Relaxed structures from a DFT study of Ca on Ga's site at the threading edge (a-type) dislocation in GaN (P63mc)

They can include metastable forms and reference structures, such as a clean host or a free molecule. Learned potentials proposed many of the starting structures, and made any amorphous part.

The defect in the perfect supercell (CaGa335N336, net moment 1 μB), relaxed in r2SCAN:
672
Lattice="17.5099 -19.2996 0 20.6935 19.2996 0 0 0 10.3674" pbc="T T T"
Ga 14.303 -11.918 -0.001
Ga 20.717 -11.918 -0.001
Ga 31.798 1.843 -0.001
Ga 17.496 15.588 -0.001
Ga 23.89 15.589 -0.001
N 22.293 -14.7 1.946
N 11.137 -11.945 1.949
N 17.51 -11.94 1.944
N 23.882 -11.944 1.949
N 9.548 -9.189 1.949
N 12.73 -9.184 1.949
N 15.916 -9.185 1.948
N 19.103 -9.185 1.948
N 22.29 -9.184 1.949
N 25.472 -9.188 1.949
N 7.959 -6.434 1.949
N 11.141 -6.431 1.949
N 14.325 -6.43 1.949
N 17.51 -6.43 1.949
N 20.695 -6.43 1.949
N 23.879 -6.43 1.949
N 27.061 -6.433 1.949
N 30.244 -6.436 1.949
N 6.369 -3.679 1.948
N 9.552 -3.676 1.949
N 12.735 -3.675 1.949
N 15.919 -3.675 1.949
N 19.102 -3.674 1.949
N 22.285 -3.675 1.949
N 25.469 -3.675 1.949
N 28.651 -3.677 1.949
N 31.833 -3.68 1.948
N 4.781 -0.922 1.944
N 7.963 -0.919 1.948
N 11.146 -0.919 1.949
N 14.328 -0.918 1.949
N 17.511 -0.918 1.949
N 20.693 -0.918 1.949
N 23.876 -0.919 1.949
N 27.058 -0.919 1.949
N 30.239 -0.92 1.948
N 33.422 -0.923 1.944
N 9.559 1.839 1.949
N 12.739 1.838 1.949
N 15.92 1.838 1.949
N 19.102 1.838 1.949
N 22.283 1.838 1.949
N 25.464 1.838 1.949
N 28.645 1.839 1.949
N 7.965 4.598 1.948
N 11.147 4.596 1.949
N 14.328 4.595 1.949
N 17.51 4.594 1.949
N 20.692 4.594 1.949
N 23.875 4.594 1.949
N 27.056 4.595 1.949
N 30.238 4.597 1.948
N 33.421 4.599 1.945
N 19.101 7.35 1.949
N 22.284 7.35 1.949
N 9.555 7.354 1.949
N 12.736 7.351 1.949
N 15.919 7.35 1.949
N 25.466 7.351 1.949
N 28.649 7.352 1.949
N 11.144 10.109 1.949
N 14.326 10.105 1.949
N 17.509 10.105 1.949
N 20.693 10.105 1.949
N 23.876 10.105 1.949
N 27.06 10.106 1.949
N 15.916 12.859 1.949
N 19.101 12.86 1.949
N 22.285 12.86 1.949
N 25.47 12.86 1.949
N 20.693 15.615 1.946
N 15.916 -14.695 1.951
N 19.104 -14.695 1.951
N 14.317 -11.937 1.951
N 20.702 -11.937 1.951
N 1.599 -0.925 1.951
N 36.604 -0.926 1.951
N 3.192 1.835 1.95
N 6.38 1.841 1.951
N 31.823 1.84 1.95
N 35.01 1.835 1.951
N 17.506 15.611 1.951
N 23.881 15.611 1.951
N 17.509 -17.461 2.132
Ga 14.324 -15.622 2.577
Ga 17.51 -15.625 2.619
Ga 20.696 -15.622 2.577
Ga 12.73 -12.864 2.587
Ga 15.915 -12.857 2.584
Ga 19.105 -12.857 2.584
Ga 22.29 -12.864 2.587
Ga 11.14 -10.107 2.588
Ga 14.323 -10.101 2.589
Ga 17.51 -10.104 2.586
Ga 20.697 -10.101 2.589
Ga 23.88 -10.107 2.588
Ga 27.062 -10.109 2.588
Ga 9.55 -7.352 2.588
Ga 25.47 -7.351 2.588
Ga 28.652 -7.353 2.588
Ga 12.733 -7.348 2.588
Ga 15.918 -7.348 2.587
Ga 19.102 -7.348 2.587
Ga 22.287 -7.347 2.588
Ga 4.78 -4.602 2.589
Ga 7.961 -4.596 2.587
Ga 11.143 -4.593 2.588
Ga 14.327 -4.593 2.588
Ga 17.51 -4.593 2.588
Ga 20.694 -4.593 2.588
Ga 23.877 -4.593 2.588
Ga 27.06 -4.595 2.588
Ga 30.242 -4.597 2.587
Ga 3.19 -1.845 2.584
Ga 6.371 -1.84 2.586
Ga 9.554 -1.838 2.587
Ga 12.736 -1.837 2.588
Ga 15.919 -1.837 2.588
Ga 19.102 -1.837 2.588
Ga 22.284 -1.837 2.588
Ga 25.467 -1.838 2.588
Ga 28.649 -1.839 2.587
Ga 31.832 -1.841 2.586
Ga 35.013 -1.846 2.584
Ga 1.59 0.92 2.618
Ga 4.784 0.917 2.584
Ga 7.967 0.919 2.589
Ga 11.148 0.919 2.588
Ga 14.329 0.919 2.588
Ga 17.511 0.919 2.588
Ga 20.692 0.919 2.588
Ga 23.874 0.919 2.588
Ga 27.055 0.919 2.588
Ga 30.235 0.918 2.589
Ga 33.418 0.916 2.584
Ga 36.613 0.92 2.619
Ga 6.372 3.678 2.587
Ga 9.555 3.677 2.587
Ga 12.737 3.676 2.588
Ga 15.919 3.676 2.588
Ga 19.101 3.675 2.588
Ga 22.284 3.675 2.588
Ga 25.466 3.676 2.588
Ga 28.648 3.677 2.587
Ga 31.831 3.678 2.587
Ga 7.963 6.435 2.587
Ga 11.145 6.433 2.588
Ga 14.327 6.432 2.588
Ga 17.51 6.431 2.588
Ga 20.693 6.431 2.588
Ga 23.875 6.432 2.588
Ga 27.058 6.433 2.588
Ga 30.241 6.434 2.588
Ga 12.734 9.188 2.588
Ga 15.918 9.188 2.588
Ga 19.101 9.187 2.588
Ga 22.285 9.187 2.588
Ga 25.468 9.188 2.588
Ga 28.651 9.189 2.588
Ga 14.324 11.943 2.588
Ga 17.509 11.943 2.588
Ga 20.693 11.943 2.588
Ga 23.877 11.943 2.588
Ga 27.062 11.944 2.588
Ga 15.913 14.697 2.589
Ga 19.102 14.699 2.587
Ga 22.285 14.699 2.587
Ga 20.694 17.459 2.577
N 14.318 -15.619 4.529
N 20.701 -15.619 4.529
N 12.73 -12.863 4.54
N 15.914 -12.852 4.536
N 19.106 -12.852 4.536
N 22.29 -12.862 4.54
N 11.141 -10.107 4.54
N 14.323 -10.101 4.541
N 17.51 -10.103 4.54
N 20.697 -10.101 4.541
N 23.879 -10.106 4.54
N 27.062 -10.109 4.541
N 9.551 -7.352 4.541
N 25.469 -7.351 4.541
N 28.652 -7.353 4.541
N 12.733 -7.348 4.541
N 15.918 -7.348 4.54
N 19.102 -7.348 4.54
N 22.287 -7.347 4.541
N 4.78 -4.602 4.541
N 7.962 -4.597 4.54
N 11.144 -4.594 4.54
N 14.327 -4.593 4.541
N 17.51 -4.593 4.541
N 20.694 -4.593 4.541
N 23.877 -4.593 4.541
N 27.059 -4.595 4.541
N 30.241 -4.598 4.54
N 3.194 -1.848 4.536
N 6.372 -1.84 4.54
N 9.554 -1.838 4.54
N 12.737 -1.837 4.541
N 15.919 -1.837 4.541
N 19.102 -1.837 4.541
N 22.284 -1.837 4.541
N 25.467 -1.838 4.541
N 28.649 -1.839 4.54
N 31.831 -1.841 4.54
N 35.009 -1.849 4.536
N 4.789 0.916 4.536
N 7.968 0.918 4.541
N 11.148 0.919 4.541
N 14.329 0.919 4.541
N 17.511 0.919 4.541
N 20.693 0.919 4.541
N 23.874 0.919 4.541
N 27.055 0.918 4.541
N 30.235 0.917 4.541
N 33.413 0.915 4.536
N 6.372 3.678 4.54
N 9.555 3.677 4.54
N 12.737 3.676 4.541
N 15.919 3.675 4.541
N 19.101 3.675 4.541
N 22.284 3.675 4.541
N 25.466 3.676 4.541
N 28.648 3.676 4.54
N 31.831 3.677 4.54
N 7.962 6.435 4.54
N 11.144 6.433 4.541
N 14.327 6.432 4.541
N 17.51 6.431 4.541
N 20.693 6.431 4.541
N 23.876 6.432 4.541
N 27.058 6.433 4.541
N 30.241 6.434 4.54
N 12.734 9.188 4.541
N 15.918 9.188 4.541
N 19.101 9.187 4.541
N 22.285 9.187 4.541
N 25.468 9.188 4.541
N 28.652 9.19 4.541
N 14.323 11.943 4.541
N 17.509 11.943 4.54
N 20.693 11.943 4.54
N 23.878 11.944 4.54
N 27.063 11.944 4.541
N 15.912 14.697 4.541
N 19.1 14.699 4.54
N 22.286 14.699 4.54
N 20.693 17.453 4.529
N 17.51 -15.603 4.583
N 1.609 0.909 4.582
N 36.594 0.909 4.583
Ga 17.51 -17.462 5.187
Ga 15.904 -14.692 5.172
Ga 19.116 -14.692 5.171
Ga 22.289 -14.702 5.177
Ga 11.139 -11.945 5.179
Ga 14.321 -11.94 5.177
Ga 17.51 -11.943 5.178
Ga 20.699 -11.94 5.177
Ga 23.881 -11.945 5.179
Ga 9.549 -9.19 5.179
Ga 12.731 -9.186 5.179
Ga 15.917 -9.186 5.179
Ga 19.103 -9.186 5.179
Ga 22.289 -9.185 5.179
Ga 25.471 -9.189 5.179
Ga 7.959 -6.434 5.179
Ga 11.141 -6.431 5.179
Ga 14.326 -6.431 5.179
Ga 17.51 -6.43 5.179
Ga 20.694 -6.43 5.179
Ga 23.879 -6.431 5.179
Ga 27.061 -6.433 5.179
Ga 30.243 -6.435 5.179
Ga 6.369 -3.678 5.179
Ga 9.552 -3.676 5.179
Ga 12.735 -3.675 5.179
Ga 15.918 -3.675 5.179
Ga 19.102 -3.675 5.179
Ga 22.285 -3.675 5.179
Ga 25.468 -3.675 5.179
Ga 28.651 -3.677 5.179
Ga 31.833 -3.679 5.179
Ga 1.596 -0.937 5.172
Ga 4.779 -0.921 5.178
Ga 7.962 -0.92 5.179
Ga 11.145 -0.919 5.179
Ga 14.328 -0.918 5.179
Ga 17.51 -0.918 5.179
Ga 20.693 -0.918 5.179
Ga 23.876 -0.919 5.179
Ga 27.058 -0.919 5.179
Ga 30.24 -0.92 5.179
Ga 33.424 -0.921 5.178
Ga 36.607 -0.938 5.172
Ga 3.201 1.843 5.172
Ga 6.376 1.839 5.177
Ga 9.557 1.839 5.179
Ga 12.738 1.838 5.179
Ga 15.92 1.838 5.179
Ga 19.102 1.838 5.179
Ga 22.284 1.838 5.179
Ga 25.465 1.838 5.179
Ga 28.646 1.839 5.179
Ga 31.827 1.838 5.177
Ga 35.001 1.843 5.172
Ga 7.963 4.596 5.179
Ga 11.145 4.595 5.179
Ga 14.328 4.595 5.179
Ga 17.51 4.594 5.179
Ga 20.693 4.594 5.179
Ga 23.875 4.594 5.179
Ga 27.058 4.595 5.179
Ga 30.24 4.596 5.179
Ga 33.424 4.597 5.177
Ga 9.553 7.353 5.179
Ga 12.736 7.351 5.179
Ga 15.918 7.35 5.179
Ga 19.101 7.35 5.179
Ga 22.284 7.35 5.179
Ga 25.467 7.351 5.179
Ga 28.65 7.352 5.179
Ga 11.143 10.109 5.179
Ga 14.326 10.106 5.179
Ga 17.509 10.106 5.179
Ga 20.693 10.106 5.179
Ga 23.876 10.106 5.179
Ga 27.06 10.107 5.179
Ga 15.916 12.86 5.179
Ga 19.101 12.862 5.179
Ga 22.285 12.862 5.179
Ga 25.47 12.861 5.179
Ga 17.506 15.615 5.177
Ga 20.693 15.619 5.178
Ga 23.881 15.616 5.177
N 15.889 -14.682 7.114
N 19.13 -14.682 7.114
N 22.295 -14.699 7.132
N 11.136 -11.943 7.132
N 14.317 -11.935 7.129
N 17.51 -11.942 7.133
N 20.703 -11.935 7.129
N 23.883 -11.943 7.132
N 9.548 -9.189 7.132
N 12.729 -9.184 7.132
N 15.917 -9.185 7.132
N 19.103 -9.185 7.132
N 22.291 -9.183 7.132
N 25.472 -9.188 7.132
N 7.959 -6.434 7.132
N 11.141 -6.43 7.132
N 14.326 -6.43 7.132
N 17.51 -6.43 7.132
N 20.695 -6.43 7.132
N 23.879 -6.43 7.132
N 27.061 -6.433 7.132
N 30.243 -6.435 7.132
N 6.369 -3.679 7.132
N 9.552 -3.676 7.132
N 12.735 -3.675 7.132
N 15.919 -3.675 7.132
N 19.102 -3.674 7.132
N 22.285 -3.675 7.132
N 25.469 -3.675 7.132
N 28.651 -3.677 7.132
N 31.833 -3.68 7.132
N 1.596 -0.953 7.115
N 36.606 -0.955 7.114
N 4.779 -0.921 7.133
N 7.963 -0.919 7.132
N 11.146 -0.919 7.132
N 14.328 -0.918 7.132
N 17.511 -0.918 7.132
N 20.693 -0.918 7.132
N 23.875 -0.919 7.132
N 27.058 -0.919 7.132
N 30.239 -0.92 7.132
N 33.424 -0.922 7.133
N 6.382 1.84 7.129
N 9.559 1.84 7.132
N 12.739 1.839 7.132
N 15.92 1.838 7.132
N 19.102 1.838 7.132
N 22.283 1.838 7.132
N 25.464 1.838 7.132
N 28.644 1.839 7.132
N 31.821 1.84 7.129
N 3.216 1.852 7.115
N 34.986 1.851 7.114
N 7.966 4.598 7.132
N 11.147 4.596 7.132
N 14.329 4.595 7.132
N 17.51 4.594 7.132
N 20.692 4.594 7.132
N 23.874 4.594 7.132
N 27.056 4.595 7.132
N 30.237 4.597 7.132
N 33.418 4.601 7.132
N 15.919 7.35 7.132
N 19.101 7.349 7.132
N 22.284 7.35 7.132
N 9.555 7.354 7.132
N 12.736 7.351 7.132
N 25.466 7.351 7.132
N 28.649 7.352 7.132
N 11.144 10.109 7.132
N 14.326 10.105 7.132
N 17.509 10.104 7.132
N 20.693 10.104 7.132
N 23.876 10.105 7.132
N 27.06 10.106 7.132
N 15.915 12.858 7.132
N 19.1 12.858 7.132
N 22.285 12.859 7.132
N 25.47 12.859 7.132
N 17.504 15.609 7.129
N 20.693 15.612 7.132
N 23.882 15.61 7.129
N 17.509 -17.461 7.193
Ga 17.51 -15.559 7.733
Ga 1.646 0.888 7.737
Ga 36.556 0.887 7.733
Ga 14.318 -15.619 7.77
Ga 20.701 -15.619 7.771
Ga 12.729 -12.861 7.769
Ga 15.909 -12.851 7.772
Ga 19.11 -12.851 7.772
Ga 22.291 -12.861 7.769
Ga 11.14 -10.106 7.771
Ga 14.322 -10.1 7.77
Ga 17.51 -10.103 7.77
Ga 20.698 -10.1 7.77
Ga 23.88 -10.106 7.771
Ga 27.062 -10.109 7.771
Ga 9.55 -7.351 7.771
Ga 25.47 -7.351 7.771
Ga 28.652 -7.353 7.771
Ga 12.733 -7.347 7.771
Ga 15.918 -7.348 7.771
Ga 19.102 -7.348 7.771
Ga 22.288 -7.347 7.771
Ga 4.78 -4.603 7.77
Ga 7.961 -4.596 7.771
Ga 11.143 -4.593 7.771
Ga 14.327 -4.593 7.771
Ga 17.51 -4.593 7.771
Ga 20.694 -4.593 7.771
Ga 23.877 -4.593 7.771
Ga 27.059 -4.595 7.771
Ga 30.241 -4.598 7.771
Ga 3.191 -1.852 7.773
Ga 35.011 -1.853 7.772
Ga 6.372 -1.84 7.77
Ga 9.554 -1.838 7.771
Ga 12.736 -1.837 7.771
Ga 15.919 -1.837 7.771
Ga 19.102 -1.837 7.771
Ga 22.284 -1.837 7.771
Ga 25.467 -1.838 7.771
Ga 28.649 -1.839 7.771
Ga 31.831 -1.841 7.77
Ga 4.792 0.92 7.773
Ga 7.969 0.919 7.77
Ga 11.148 0.919 7.771
Ga 14.329 0.919 7.771
Ga 17.511 0.919 7.771
Ga 20.692 0.919 7.771
Ga 23.874 0.919 7.771
Ga 27.054 0.919 7.771
Ga 30.233 0.918 7.77
Ga 33.41 0.919 7.772
Ga 6.374 3.678 7.769
Ga 9.556 3.677 7.771
Ga 12.737 3.676 7.771
Ga 15.919 3.675 7.771
Ga 19.101 3.675 7.771
Ga 22.284 3.675 7.771
Ga 25.466 3.676 7.771
Ga 28.647 3.677 7.771
Ga 31.829 3.677 7.769
Ga 7.963 6.435 7.77
Ga 11.145 6.433 7.771
Ga 14.327 6.432 7.771
Ga 17.51 6.431 7.771
Ga 20.693 6.431 7.771
Ga 23.875 6.432 7.771
Ga 27.058 6.433 7.771
Ga 30.24 6.434 7.77
Ga 12.734 9.188 7.771
Ga 15.918 9.187 7.771
Ga 19.101 9.187 7.771
Ga 22.285 9.187 7.771
Ga 25.468 9.188 7.771
Ga 28.651 9.189 7.771
Ga 14.324 11.942 7.771
Ga 17.509 11.942 7.771
Ga 20.693 11.942 7.77
Ga 23.878 11.943 7.771
Ga 27.062 11.943 7.771
Ga 15.913 14.695 7.77
Ga 19.1 14.697 7.769
Ga 22.287 14.697 7.769
Ga 20.694 17.453 7.771
N 17.511 -15.318 9.626
N 1.846 0.772 9.63
N 36.348 0.765 9.626
N 14.322 -15.622 9.728
N 20.698 -15.621 9.728
N 12.726 -12.859 9.723
N 22.295 -12.859 9.723
N 15.89 -12.804 9.722
N 19.13 -12.804 9.723
N 11.139 -10.106 9.724
N 14.316 -10.086 9.723
N 17.51 -10.091 9.723
N 20.704 -10.085 9.723
N 23.881 -10.104 9.724
N 27.063 -10.108 9.724
N 9.552 -7.352 9.724
N 25.47 -7.35 9.724
N 28.651 -7.354 9.724
N 12.732 -7.343 9.724
N 15.918 -7.344 9.724
N 19.103 -7.344 9.724
N 22.289 -7.342 9.724
N 4.79 -4.616 9.723
N 7.965 -4.599 9.724
N 11.144 -4.593 9.724
N 14.327 -4.592 9.724
N 17.511 -4.591 9.724
N 20.694 -4.591 9.724
N 23.877 -4.592 9.724
N 27.058 -4.596 9.724
N 30.238 -4.6 9.724
N 3.222 -1.893 9.723
N 34.98 -1.894 9.723
N 6.382 -1.846 9.723
N 9.558 -1.839 9.724
N 12.738 -1.837 9.724
N 15.92 -1.837 9.724
N 19.102 -1.837 9.724
N 22.284 -1.837 9.724
N 25.465 -1.838 9.724
N 28.645 -1.841 9.724
N 31.82 -1.847 9.723
N 4.843 0.913 9.723
N 7.985 0.917 9.723
N 11.154 0.918 9.724
N 14.331 0.919 9.724
N 17.511 0.919 9.724
N 20.692 0.919 9.724
N 23.872 0.919 9.724
N 27.05 0.918 9.724
N 30.218 0.916 9.722
N 33.359 0.912 9.722
N 6.379 3.68 9.723
N 9.558 3.677 9.724
N 12.738 3.676 9.724
N 15.919 3.675 9.724
N 19.101 3.675 9.724
N 22.283 3.675 9.724
N 25.465 3.676 9.724
N 28.646 3.677 9.724
N 31.825 3.68 9.723
N 7.966 6.437 9.723
N 11.145 6.433 9.724
N 14.327 6.432 9.724
N 17.51 6.431 9.724
N 20.693 6.431 9.724
N 23.875 6.431 9.724
N 27.057 6.433 9.724
N 30.238 6.436 9.723
N 12.733 9.187 9.724
N 15.917 9.187 9.724
N 19.101 9.186 9.724
N 22.285 9.186 9.724
N 25.468 9.187 9.724
N 28.652 9.189 9.724
N 14.32 11.939 9.724
N 17.508 11.94 9.724
N 20.693 11.939 9.724
N 23.878 11.941 9.724
N 27.066 11.94 9.724
N 15.903 14.683 9.723
N 19.1 14.692 9.723
N 22.287 14.692 9.723
N 20.694 17.456 9.728
Ca 17.504 -17.458 10.251
Ga 22.294 -14.7 10.361
Ga 15.897 -14.642 10.363
Ga 19.123 -14.643 10.362
Ga 11.134 -11.944 10.363
Ga 17.51 -11.931 10.358
Ga 23.885 -11.943 10.363
Ga 9.548 -9.189 10.363
Ga 12.725 -9.178 10.364
Ga 15.915 -9.181 10.363
Ga 19.105 -9.181 10.363
Ga 22.295 -9.177 10.364
Ga 25.473 -9.188 10.363
Ga 7.96 -6.436 10.363
Ga 11.14 -6.429 10.363
Ga 14.325 -6.428 10.363
Ga 17.51 -6.428 10.363
Ga 20.695 -6.428 10.363
Ga 23.88 -6.428 10.363
Ga 27.061 -6.433 10.363
Ga 30.242 -6.437 10.363
Ga 6.372 -3.682 10.362
Ga 9.553 -3.676 10.363
Ga 12.736 -3.674 10.363
Ga 15.919 -3.674 10.363
Ga 19.102 -3.674 10.363
Ga 22.285 -3.674 10.363
Ga 25.468 -3.675 10.363
Ga 28.649 -3.678 10.363
Ga 31.83 -3.683 10.363
Ga 1.635 -0.964 10.361
Ga 36.569 -0.969 10.362
Ga 4.789 -0.927 10.357
Ga 7.967 -0.92 10.362
Ga 11.147 -0.919 10.363
Ga 14.329 -0.918 10.363
Ga 17.511 -0.918 10.363
Ga 20.693 -0.918 10.363
Ga 23.875 -0.918 10.363
Ga 27.056 -0.919 10.363
Ga 30.235 -0.921 10.363
Ga 33.414 -0.928 10.358
Ga 3.244 1.822 10.36
Ga 6.404 1.843 10.366
Ga 9.566 1.84 10.364
Ga 12.741 1.839 10.363
Ga 15.921 1.838 10.363
Ga 19.102 1.838 10.363
Ga 22.282 1.838 10.363
Ga 25.462 1.839 10.363
Ga 28.636 1.84 10.364
Ga 34.955 1.824 10.362
Ga 7.967 4.6 10.363
Ga 11.147 4.596 10.363
Ga 14.329 4.595 10.363
Ga 17.51 4.594 10.363
Ga 20.692 4.594 10.363
Ga 23.874 4.594 10.363
Ga 27.055 4.596 10.363
Ga 30.236 4.599 10.363
Ga 33.419 4.599 10.361
Ga 15.919 7.35 10.363
Ga 19.101 7.349 10.363
Ga 22.284 7.349 10.363
Ga 9.555 7.354 10.363
Ga 12.736 7.35 10.363
Ga 25.466 7.35 10.363
Ga 28.648 7.352 10.363
Ga 11.144 10.108 10.363
Ga 14.325 10.103 10.363
Ga 17.51 10.104 10.363
Ga 20.693 10.103 10.363
Ga 23.876 10.104 10.363
Ga 27.06 10.104 10.363
Ga 15.912 12.851 10.364
Ga 19.102 12.857 10.363
Ga 22.284 12.857 10.363
Ga 25.474 12.853 10.364
Ga 20.694 15.613 10.361
